Compound & Symmetry & System & Functional & Remark & Result \\
\hline
HfIrGe & P63mc & (11-20) surface, 10.6 Å film & DFT (PBEsol) & doubtful: the cells may differ in a second way, such as a distortion that only some of them made, so their differences needn't come from the stated change & N(E) within ~0.2 eV of E$_{F}$ 0.340 states/eV per atom \\
ordered Sn$_{0.375}$Ge$_{0.625}$Se$_{0.625}$Te$_{0.375}$ & Pm, #6 & - & HSE06 hybrid DFT & - & calculated maximum gap around the Fermi energy 0.985 eV; calculated gap between the highest occupied and lowest unoccupied levels 0.985 eV \\
ordered Sn$_{0.3}$Ge$_{0.1}$Si$_{0.6}$ & Cm, #8 & Bi replacing Si (site 3 of 6), 1/18 substitution & HSE06 hybrid DFT & doubtful & net magnetic moment of the simulation cell (spin only) 1 μ_B \\
LuScMnFe3C4 & C2 & - & DFT (PBEsol) & - & V/N 10.4 A^3/atom \\
CsVSSe2 & P-1 & (010) surface, 13.1 Å film & HSE06 hybrid DFT & - & EA 2.56 eV \\
Ta3Mo & Pmma & - & r2SCAN meta-GGA & - & N(E) within ~0.2 eV of E$_{F}$ 0.873 states/eV per atom \\
LiCrBr4 & P2/m & - & LDA+U & - & magnetic moment 0.50 μ_B/atom \\
Sc$_{3}$Se$_{2}$S & Immm, #71 & - & MACE-MPA-0 (machine-learned potential) & - & K$_{0}$ 77 GPa \\